DFT results

Compound & Symmetry & Method & Result & observed \\
\hline
SrGaPO & P3m1 & PBEsol & electron effective mass m* 0.30 m0 & - \\
In$_{2}$Ga$_{2}$AsSbP$_{2}$ & Pm & HISS & V/N 25.1 Å³ per atom & - \\
BaSnO3 & Cmcm & evGW0@r2SCAN & computed band gap 4.01 eV & BaSnO3 (perovskite, Pm-3m): band gap 3.1 eV \\
Na-Ag-Bi compound Na$_{2}$AgBi & Cmcm & mBJ & electron effective mass m* 0.21 m0 & - \\